Computed values

Crystal	System	Theory	Remark	Result
adsorbed HCHO on Rh(111) (cyclopentadienyl precoverage 1.9 nm⁻²)	cell cross-section 1.57 nm^2	RPBE//rev-vdW-DF2	the same calculation in rev-vdW-DF2 missed its lab check on clean surfaces	chemisorption or physisorption energy (negative if bound) -0.26 eV
CH3CH2I* on CO-precovered Ir(111), 7.8 CO nm⁻²	cell cross-section 1.03 nm^2	optB88-vdW//rev-vdW-DF2	the same calculation in rev-vdW-DF2 missed its lab check on clean surfaces; the layer rearranges into a higher form than its reference, and a lower one may exist	chemisorption or physisorption energy (negative if bound) -0.83 eV; E_ads − E_ads(clean surface), positive if weaker 0.30 eV
Ru(dmpd)2 adsorbed on Ru(10-15) precovered with 1.2 dmpd per nm²	1.69 nm² cell, dmpd: 2,4-dimethylpentadienyl	rev-vdW-DF2	this method missed its lab check on clean surfaces; an adsorbed state may be short-lived	chemisorption or physisorption energy (negative if bound) -3.21 eV; E_ads − E_ads(clean surface), positive if weaker 1.48 eV
SiH3(NiPr2) adsorbed on hydroxylated wurtzite ZnO(0001) with 5.6 bridging OH per nm²	adsorbed without dissociation, 0.92/nm²	RPBE-D3//r2SCAN+rVV10	not checked against measurements; the slab has an unscreened polarization field; at best metastable, as a reacted form is lower in r2SCAN+rVV10; a bond of the surface opens	E_slab+ads − E_slab − E_ads,free -1.58 eV